compound; case; method; remark; energy of the crystal that it was cut from relative to the bulk monoclinic (P21/c) phase [meV per cation]
a free-standing (101) film of 8 cation layers cut from polar orthorhombic (Pca21) ZrO2; polar axis c, with 1 × (O added as a peroxide) on each face per 37 Å² cell; r2SCAN on r2SCAN+rVV10 geometries; not checked against measurements; 50.0
free-standing (001) slab of polar orthorhombic (Pca21) Hf0.5Zr0.5O2 with 4 cation layers; spontaneous polarization along c, Hf/Zr/Hf/Zr plane sequence, top and bottom surfaces each with 2 H2O added per 26 Å²; one-shot HSE06 on r2SCAN+rVV10 orbitals and geometries; not checked against measurements; 66.7
isolated slab with 6 metal-atom layers built from bulk Fm-3m HfO2 in the (100) orientation; 2 H2O adsorbed on each surface per 25 Å² cell; LDA on r2SCAN+rVV10 geometries; not checked against measurements; 166.0